First-principles data

Crystal & Symmetry & System & Method & Result \\
\hline
BaRhInSn & R3m & - & PBEsol & electronic density of states near the Fermi level (within about 0.2 eV) 0.656 states/eV per atom; mean Fermi speed 4.491 10⁵ m/s; Voigt–Reuss–Hill shear modulus 23.14 GPa; Young's modulus (Voigt–Reuss–Hill average) 61.15 GPa; stiffness matrix element C11 104.5 GPa; stiffness matrix element C12 57.16 GPa \\
RhPtB2 & I-4m2, No. 119 & 4.5 GPa & LDA & electronic density of states near the Fermi level (within about 0.2 eV) 0.476 states/eV per atom; mean Fermi speed 4.795 10⁵ m/s \\
MoW4Nb & C2/m, No. 12 & 4 GPa & optB88-vdW & electronic density of states near the Fermi level (within about 0.2 eV) 0.414 states/eV per atom \\
Mg3Sc4Al & P4/mmm & - & HSE06 & electronic density of states near the Fermi level (within about 0.2 eV) 0.585 states/eV per atom \\
RhMnSrP2 & I-4m2, No. 119 & - & LDA & electronic density of states near the Fermi level (within about 0.2 eV) 0.473 states/eV per atom \\
CoWZrSi2 & I-4m2, No. 119 & - & r2SCAN & electronic density of states near the Fermi level (within about 0.2 eV) 0.575 states/eV per atom; electron spin polarization in an energy window around E_F -18.06 %; largest local magnetic moment (spin contribution) 1.565 μ_B \\
CuBa2O3 & Immm, No. 71 & uniaxially strained by +1% along [001], zero transverse strain & r2SCAN & electronic density of states near the Fermi level (within about 0.2 eV) 0.116 states/eV per atom; strain energy E_s 0.871 meV atom⁻¹; uniaxial stress σ (positive in tension) 1.573 GPa \\
ZrHfSe3Te & P3m1, No. 156 & -2.25% [1-100] uniaxial strain & rev-vdW-DF2 & electronic density of states near the Fermi level (within about 0.2 eV) 0.203 states/eV per atom; strain energy E_s 3.905 meV atom⁻¹; uniaxial stress σ (positive in tension) -2.106 GPa \\